DFT results

Task: estimate the DFT (r2SCAN) result for the (001) surface of KHgS (potassium mercury sulfide) [C2/m, #12] (7.1 Å film).
Answer: calculated electronic band gap 1.4 eV

Q: What does hybrid DFT (HSE06) give for NbCrMo4 [P2/m]?
A: The calculated electronic band gap is 0.0 eV.

Task: estimate the DFT (LDA) result for CoPdAs₆ (cobalt palladium arsenide) [C2/m, #12].
Answer: calculated electronic band gap 0.0 eV

Q: What does DFT-PBEsol give for the (110) surface of TaNbMoCr [F-43m] (6.6 Å film)?
A: The calculated electronic band gap is 0.0 eV.